## organosilicate glass (SiCOH) with CH2 as a quarter of its bridges (modelled as Si32C16O48H32), reaction Si-C + HF → Si-F + H-C of one molecule with one Si-C bond, at one 1.85 Å bond picked as typical, with the attacked Si bonded to 2 O and 2 C, and the leaving C to 2 H and 2 Si at angles of 105°, 109° and 118° to the bond
r2SCAN+rVV10 results
remark: this method missed its lab check on reaction energies; the glass is a bond-switching model
free energy change of the reaction at 25 °C with every gaseous species at 1 bar: -0.23 eV
free energy change of the reaction at 400 °C with every gaseous species at 1 bar: 0.34 eV
free energy change of the reaction at 900 °C with every gaseous species at 1 bar: 1.08 eV